Calculated properties

| Formula | Space group | System | Functional | Remark | Result |
|---|---|---|---|---|---|
| indium monosulfide | No. 58 | (010) facet, t_film = 10.7 Å | MACE-MPA-0 (machine-learned potential) | - | surface energy σ 0.6 J m-2 |
| Nb2CN | No. 166 | neutral niobium vacancy, calculated in a cell of 28 atoms | GGA-PBEsol | - | average DOS within approximately ±0.4 eV of the Fermi level 0.332 states/eV per atom |
| MgZnO2 | P4/mmm | - | GGA-PBEsol | - | V/N 10 Å^3/atom |
| SiCO4 | No. 20 | - | SevenNet-0+D3(BJ) (machine-learned potential) | - | E_f -1.9 eV per atom |
| titanium orthosilicate | No. 65 | (100) facet, t_film = 9.4 Å | GGA-PBE | - | mean NN distance 1.790 Å; distance between the top and bottom atomic planes of the slab 8.773 Å; shortest nearest-neighbor distance 1.699 Å |
| Ta2VSi6 | C222 | (001) surface, 19.4 Å film | PET-MAD-S 1.6 (machine-learned potential) | - | surface energy σ 2.4 J m-2 |
| SrCuP | P63/mmc | - | LDA | - | average DOS within approximately ±0.4 eV of the Fermi level 0.145 states/eV per atom |
| ordered Sc0.125Ga0.125Al0.75N | No. 12 | nitrogen-site carbon (next to 4 Al and 2 Ga), 4.17% C-doped | WC | doubtful: the moment doesn't fit the electron count, so bands are partly filled on this k-mesh | cell spin magnetic moment 0.852 Bohr magnetons; maximum site-projected spin moment 0.277 Bohr magnetons |
| lithium zinc thiophosphate | No. 82 | (100) facet, t_film = 8.6 Å | GGA-PBE | - | IP 6.0 eV |
| Na4SeSO8 | No. 22 | - | GGA-PBE | - | Se–neighbour distance averaged over the 4 closest atoms 1.675 Å |
| HfO2 | P42/nmc | (100) surface, 8.8 Å film | GGA-PBE | doubtful: it includes the strain energy of another functional's geometry | surface energy σ 1.6 J m-2 |
| silver sulfide | No. 63 | (100) facet, t_film = 4.6 Å | PET-OMat-S+D3(BJ) (machine-learned potential) | - | surface energy σ 0.6 J m-2 |